First-principles data

- monoclinic BeLiN (P2_1/c): G0W0 with the Bethe-Salpeter equation (from r2SCAN) (remark: estimated for the indirect exciton, with the direct one at 4.62 eV) calculated optical gap E_opt from G_0W_0 plus the Bethe-Salpeter equation 4.34 eV